DFT results

compound & symmetry & case & method & remark & eigenvalue of A(²⁹Si) closest to zero [MHz] & ²⁹Si A-tensor principal component of second-largest magnitude [MHz] & largest-magnitude principal component of A(²⁹Si) [MHz] \\
\hline
Si & - & Sc(i) center, charge 0, spin 3/2, about Td symmetry, nucleus: Si with 4 Si at 2.34 to 2.35 Å, 4.54 Å from the atom with the most spin, mean of 12 alike & hybrid DFT (HSE06) & the ground state is unsure; sensitive to the k-mesh; the isotropic part lacks core polarization & -7.98 & -8.01 & -8.13 \\
4H-SiC & P63mc, no. 186 & (C(i) + O(i)) complex, 4H polytype, charge -1, spin 1/2, about Cs symmetry, nucleus: Si with 4 C at 1.83 to 1.89 Å, 2.61 Å from the atom with the most spin, mean of 2 alike & hybrid DFT (HSE06) & the isotropic part lacks core polarization & -94.7 & -95.6 & -118 \\
β-Si3N4 & P63/m & As on N's site, charge -3, spin 1/2, on the N site with 3 Si at a mean 1.74 Å, about C1 symmetry, nucleus: Si with 3 N at 1.86 to 1.88 Å, 2.67 Å from the atom with the most spin & hybrid DFT (HSE06) & this charge is never the stable one; the isotropic part lacks core polarization & 11.2 & 50.0 & 53.1 \\
low quartz (SiO2) & - & Fe(i) center, charge +1, spin 3/2, about C2 symmetry, nucleus: Si with 4 O at 1.59 to 1.65 Å, 2.73 Å from the atom with the most spin & hybrid DFT (HSE06) & the isotropic part lacks core polarization & 0.21 & 2.37 & 2.45 \\